According to a dielectric-dependent hybrid+SOC, β-Al0.25In0.5Ga1.25O3/β-In0.25Ga1.75O3 on β-Ga2O3(010) has a CBM of β-In0.25Ga1.75O3 relative to β-Al0.25In0.5Ga1.25O3 of 0.0941 eV, a calculated band gap E_g of β-Al0.25In0.5Ga1.25O3 of 4.58 eV and a calculated band gap E_g of β-In0.25Ga1.75O3 of 4.85 eV.
At the HSE06+SOC level, the junction between ZnSe and Ga0.5625Al0.4375As, (110) orientation, at the in-plane lattice constant of GaAs (remark: this method failed a lab check: barrier for electrons) shows a CBM of Ga0.5625Al0.4375As relative to ZnSe of 0.381 eV.
According to HSE06+SOC, the junction between GaAs and Ga0.5625Al0.4375As, (110) orientation, at the in-plane lattice constant of GaAs has a CBM of Ga0.5625Al0.4375As relative to GaAs of 0.368 eV, a VBM of GaAs relative to Ga0.5625Al0.4375As of 0.248 eV, a calculated band gap E_g of GaAs of 1.30 eV and a calculated band gap E_g of Ga0.5625Al0.4375As of 1.92 eV.
At the a dielectric-dependent hybrid+SOC level, the junction between NaNb0.75Ta0.25O3 and SrTiO3, (001) orientation, at the in-plane lattice constant of NaNb0.75Ta0.25O3 (remark: this method failed a lab check: barrier for electrons) shows a CBM of SrTiO3 relative to NaNb0.75Ta0.25O3 of 0.289 eV.
At the a dielectric-dependent hybrid+SOC level, the junction between CaGe0.25Sn0.75O3 and Ca0.5Pb0.5Sn0.75Ge0.25O3, (001) orientation, at the in-plane lattice constant of SrTiO3 (remark: this method failed a lab check: barrier for electrons) shows a CBM of Ca0.5Pb0.5Sn0.75Ge0.25O3 relative to CaGe0.25Sn0.75O3 of -0.296 eV.
According to HSE06+SOC, the junction between Al0.3125In0.6875Sb and Ga0.375In0.625Sb, (001) orientation, at the in-plane lattice constant of In0.9375Al0.0625Sb (remark: a layer has next to no gap) has a CBM of Ga0.375In0.625Sb relative to Al0.3125In0.6875Sb of -0.428 eV, a VBM of Al0.3125In0.6875Sb relative to Ga0.375In0.625Sb of -0.159 eV, a calculated band gap E_g of Al0.3125In0.6875Sb of 0.489 eV and a calculated band gap E_g of Ga0.375In0.625Sb of -0.0970 eV.
According to HSE06+SOC, the junction between AlAs and GaP0.125As0.875, (001) orientation, at the in-plane lattice constant of GaAs0.875Sb0.125 has a CBM of GaP0.125As0.875 relative to AlAs of -0.0997 eV, a VBM of AlAs relative to GaP0.125As0.875 of -0.576 eV, a calculated band gap E_g of AlAs of 1.93 eV and a calculated band gap E_g of GaP0.125As0.875 of 1.25 eV.
At the HSE06+SOC level, In0.0625Al0.375Ga0.5625Sb/Al0.4375Ga0.5625Sb on GaSb(001) shows a CBM of Al0.4375Ga0.5625Sb relative to In0.0625Al0.375Ga0.5625Sb of 0.0213 eV, a VBM of In0.0625Al0.375Ga0.5625Sb relative to Al0.4375Ga0.5625Sb of 0.0534 eV, a calculated band gap E_g of In0.0625Al0.375Ga0.5625Sb of 1.04 eV and a calculated band gap E_g of Al0.4375Ga0.5625Sb of 1.12 eV.